{"compound": "Ni2H", "space_group": "R-3m", "method": "r2SCAN", "wavenumber of the softest optical phonon [cm^-1]": 52, "maximum phonon frequency ω_max at the Gamma point (no NAC) [cm^-1]": 1419, "frequency ω for in-phase motion of hydrogen and its periodic copies [cm^-1]": 1207}
{"compound": "mercuric fluoride (HgF2)", "space_group": "Pnma", "method": "r2SCAN", "wavenumber of the softest optical phonon [cm^-1]": 39, "width of the negative-permittivity region between 30 and 330 cm⁻¹ [cm^-1]": 87}
{"compound": "Y2SiO4(CN2)", "space_group": "P-1", "method": "r2SCAN+rVV10", "wavenumber of the softest optical phonon [cm^-1]": 92, "max. Gamma-point phonon frequency (incl. LO/TO splitting) [cm^-1]": 2162, "combined spectral width of the hyperbolic regions [cm^-1]": 567, "lowest IR-active phonon frequency [cm^-1]": 109}